First-principles data

the reaction CH3CC* + O* → CH2CC* + OH* on Cu(111); rev-vdW-DF2; C-H bond length in the transition state (breaking bond): 1.46 Å; H···O distance in the TS geometry (bond making): 1.18 Å; ν‡ (magnitude of the imaginary frequency, fixed slab): 1178 cm^-1; transition-state net Bader charge of the adsorbate: -1.27 e; change in forward activation energy on including zero-point energy: -0.15 eV
the reaction Ru(EtCp)(dmpd)* → Ru(CH3C(CH)CHC(CH2)CH3)(EtCp)* + H* on Ru(0001) precovered with 5.0 H per nm², 1.59 nm² cell, dmpd: 2,4-dimethylpentadienyl; rev-vdW-DF2 (remark: the search may have missed a lower arrangement of the layer); C-H bond length in the transition state (breaking bond): 1.42 Å; ν‡ (magnitude of the imaginary frequency, fixed slab): 472 cm^-1; transition-state net Bader charge of the adsorbate: -0.21 e; change in forward activation energy on including zero-point energy: -0.24 eV
the reaction CH2CHCH(CH2)O* + O* → CH2CH(O)CHCH* + OH* on Mo(110); rev-vdW-DF2; C-H bond length in the transition state (breaking bond): 1.57 Å; H···O distance in the TS geometry (bond making): 1.24 Å; ν‡ (magnitude of the imaginary frequency, fixed slab): 1485 cm^-1; transition-state net Bader charge of the adsorbate: -2.77 e; change in forward activation energy on including zero-point energy: -0.18 eV
H-transfer step from adsorbed CCHCHCCHCHC to the Rh(211) surface, CCHCHCCHCHC* → CCHCHCCHCC* + H*; rev-vdW-DF2; C-H bond length in the transition state (breaking bond): 1.60 Å; ν‡ (magnitude of the imaginary frequency, fixed slab): 1105 cm^-1; transition-state net Bader charge of the adsorbate: -1.05 e; change in forward activation energy on including zero-point energy: -0.19 eV
the reaction CH2C(O)CHCHCHCH* → CHCHCHCHC(CH)O* + H* on Ir(211); rev-vdW-DF2; C-H bond length in the transition state (breaking bond): 1.43 Å; ν‡ (magnitude of the imaginary frequency, fixed slab): 751 cm^-1; transition-state net Bader charge of the adsorbate: -0.66 e; change in forward activation energy on including zero-point energy: -0.13 eV
reaction Ti(Cp)* → Ti(cyclo[CCHCHCHCH])* + H* on Si-terminated C54-TiSi2(111); rev-vdW-DF2 (remark: the barrier may be too low, as DFT didn't follow the whole path); C-H bond length in the transition state (breaking bond): 1.91 Å; ν‡ (magnitude of the imaginary frequency, fixed slab): 159 cm^-1; transition-state net Bader charge of the adsorbate: -0.12 e; change in forward activation energy on including zero-point energy: -0.18 eV
H-transfer step from adsorbed CH₂CHOH to the Ni(111) surface, CH₂CHOH* → CH₂COH* + H*; rev-vdW-DF2; C-H bond length in the transition state (breaking bond): 1.57 Å; ν‡ (magnitude of the imaginary frequency, fixed slab): 819 cm^-1; transition-state net Bader charge of the adsorbate: -0.28 e; change in forward activation energy on including zero-point energy: -0.14 eV
CH₃CH₂CH₂CH₂* → CH₃CH₂CH₂CH* + H* step on the Al-terminated γ-TiAl(110) slab; rev-vdW-DF2; C-H bond length in the transition state (breaking bond): 1.51 Å; ν‡ (magnitude of the imaginary frequency, fixed slab): 1011 cm^-1; transition-state net Bader charge of the adsorbate: -1.52 e; change in forward activation energy on including zero-point energy: -0.19 eV
reaction cyclo[CH2CHCHCHCHCH]* → C6H6* + H* on Mo/N-terminated β-Mo2N(001); rev-vdW-DF2; C-H bond length in the transition state (breaking bond): 1.47 Å; ν‡ (magnitude of the imaginary frequency, fixed slab): 811 cm^-1; transition-state net Bader charge of the adsorbate: -0.98 e; change in forward activation energy on including zero-point energy: -0.13 eV
the reaction CH3CH(CH3)NCHCHNC(CH3)CH3* → CH3CH(CH3)NCHCHNC(CH2)CH3* + H* on Al/Ni-terminated NiAl(110); rev-vdW-DF2; C-H bond length in the transition state (breaking bond): 1.72 Å; ν‡ (magnitude of the imaginary frequency, fixed slab): 684 cm^-1; transition-state net Bader charge of the adsorbate: -1.47 e; change in forward activation energy on including zero-point energy: -0.18 eV
H-transfer step from adsorbed CHOH to the W(110) surface, CHOH* → COH* + H*; rev-vdW-DF2; C-H bond length in the transition state (breaking bond): 1.32 Å; ν‡ (magnitude of the imaginary frequency, fixed slab): 150 cm^-1; transition-state net Bader charge of the adsorbate: -0.83 e; change in forward activation energy on including zero-point energy: -0.08 eV